Computed values

1. CuHfGe2(100) (P4/nmm, no. 129), 5.6 Å thick: r2SCAN surface energy per unit area 1.85 J m-2
2. W2Nb5(100) (I4/mmm, no. 139), 4.8 Å thick: PET-OMat-S (machine-learned potential) surface energy per unit area 2.61 J m-2
3. ZnNiIrTa(100) (I-4m2, no. 119), 3.9 Å thick: HSE06 (remark: doubtful: it includes the strain energy of another functional's geometry) surface energy per unit area 2.33 J m-2
4. VMoMnFeAl (R3m), (11-20) surface, 8.1 Å film: OFR2 (remark: doubtful: it includes the strain energy of another functional's geometry) surface energy per unit area 2.81 J m-2
5. NbAlCN(11-20) (P3m1, no. 156), 6.4 Å thick: LDA (remark: doubtful: it includes the strain energy of another functional's geometry) surface energy per unit area 1.94 J m-2
6. HfBa2Se4(100) (I4/mmm, no. 139), 10.2 Å thick: HISS (remark: doubtful: it includes the strain energy of another functional's geometry) surface energy per unit area 0.38 J m-2
7. Sr4Ag (Fdd2), (010) surface, 11.3 Å film: LDA (remark: doubtful: it includes the strain energy of another functional's geometry) surface energy per unit area 0.51 J m-2
8. Ga4CuRh3(100) (I4/mmm, no. 139), 8.0 Å thick: PBEsol surface energy per unit area 1.45 J m-2
9. Tl2BeSiTe4(100) (I-42m, no. 121), 4.2 Å thick: MS0 (remark: doubtful: it includes the strain energy of another functional's geometry) surface energy per unit area 0.20 J m-2
10. SnAu3La3Mg2(010) (Amm2, no. 38), 13.1 Å thick: BEEF-vdW (remark: doubtful: it includes the strain energy of another functional's geometry) surface energy per unit area 1.06 J m-2
11. ZrHf2N2(11-20) (R3m, no. 160), 6.4 Å thick: vdW-DF-cx (remark: doubtful: it includes the strain energy of another functional's geometry) surface energy per unit area 2.73 J m-2
12. GaAg8(110) (I4/mmm, no. 139), 12.1 Å thick: PBEsol surface energy per unit area 1.14 J m-2